Computed values

We ran PBE on ordered In₀.₅Al₀.₅As [No. 156] and found that its formation enthalpy is -0.33 eV per atom.